DFT results

GGA-PBE run on GaSe, sheet finished: E_vac − E_VBM = 5.83 eV
HSE run on Sn₆MgZnO₈, sheet (remark: doubtful) finished: E_vac − E_VBM = 5.43 eV
HSE06@PBE run on HfZrSe4, sheet finished: E_vac − E_VBM = 5.90 eV
PW91 run on SnPbSSe, sheet (remark: doubtful) finished: E_vac − E_VBM = 4.63 eV